RbIBrCl (R3m) / WC / mixing enthalpy with respect to R3̄m RbIBr₂ and R3̄m RbICl₂: 4.421 meV atom⁻¹